DFT results

monoclinic Cs$_2$Rb$_2$PuO$_6$ (space group C2/m) by r²SCAN -> formation energy -2.0 eV per atom
Mg5Au4Ga4 (space group I4/m) by r²SCAN -> formation energy -0.4 eV per atom
La6Sn2C (space group Fm-3m) by r²SCAN -> formation energy -0.6 eV per atom
monoclinic TlCd$_2$InF$_8$ (space group P2/m) by r²SCAN -> formation energy -2.4 eV per atom
orthorhombic TmAlGe (space group Cmcm) by r²SCAN -> formation energy -0.7 eV per atom
hexagonal Tb$_2$Mn$_{12}$P$_7$ (space group P-6) by r²SCAN -> formation energy -0.8 eV per atom
triclinic C$_{24}$H$_{24}$F$_6$PS$_{16}$ (space group P-1) by r2SCAN+rVV10 -> formation energy -0.2 eV per atom
tetragonal FeNi$_2$ZnC (space group P4/mmm) by r²SCAN -> formation energy 0.0 eV per atom
orthorhombic LaRuZn$_2$ (space group Pnma) by r²SCAN -> formation energy -0.4 eV per atom
orthorhombic Co$_5$B$_{16}$ (space group Pmma) by r²SCAN -> formation energy -0.1 eV per atom
cubic NbFeCoAl (space group F-43m) by r²SCAN -> formation energy -0.3 eV per atom
tetragonal LiGdCr$_2$O$_8$ (space group I-4m2) by r²SCAN -> formation energy -2.4 eV per atom